DFT results

- monoclinic Al3Pt2Sr (space group C2/m): DFT-r2SCAN width of hyperbolic range 0.00 eV, mean interband ε2 from 800 to 2500 nm 47
- orthorhombic Ir5RhY6 (space group Cmmm): DFT-r2SCAN density 11.1 g/cm³
- cubic BC4N4Na (space group Fd-3m): DFT-r2SCAN energy above hull 437 meV/atom, cohesive energy 5.68 eV/atom, density 1.12 g/cm³ [experimental value: density = 1.15 g/cm³ (cubic, single crystal, calculated from X-ray cell)]
- Pb2Sb2O7 (space group Fd-3m): DFT-r2SCAN permittivity at 633 nm (ε1) 5.0, permittivity at 633 nm (ε2) 0.11